Calculated properties

With WC, we obtain for YAl2Si2 (space group P-3m1) an enthalpy of formation of -0.4 eV atom⁻¹.
With PET-OMat-S (machine-learned potential), we obtain for L1₂-ordered Pt3Ag an enthalpy of formation of 0.0 eV atom⁻¹.